[r2SCAN] PdSc₈Zn₂ [C2/m, No. 12]: bulk elastic modulus = 70 GPa
[r2SCAN] MnIr3 [Pmmm]: volume per atom = 14.0 Å³ per atom
[r2SCAN] CuHgO₄Ra₂ [P4/mmm, No. 123]: shortest Cu–O bond length = 1.97 Å, shortest Hg–O bond length = 1.97 Å, shortest Ra–O bond length = 2.79 Å
[HSE06] skutterudite Ir₂Se₃Sn₃: theoretical Eg (direct) = 1.10 eV, theoretical E_gap with SO coupling = 1.12 eV, theoretical direct gap Eg,dir with spin-orbit coupling included = 1.12 eV
[r2SCAN] Bi₂LaLi₃S₆ [C2/m, No. 12]: magnitude of CQ(Bi) = 21.7 MHz, highest Bi NQR frequency = 3.56 MHz
[HSE06] BiCsO₈S₂ [R3̄, No. 148]: theoretical electronic band gap = 5.98 eV
[r2SCAN+rVV10] K₆MoP₄ [P6₃mc, No. 186]: theoretical Eg (direct) = 1.14 eV
[r2SCAN+rVV10 shifted to the HSE06 gap] C₃H₇KN₈O₄ [P1̄, No. 2]: long-wavelength limit of the optical refractive index n∞ = 1.69, ε∞ = 2.86, n at 589 nm = 1.73, long-wavelength birefringence = 0.392, optical anisotropy Δn (589 nm) = 0.449, Abbe number = 23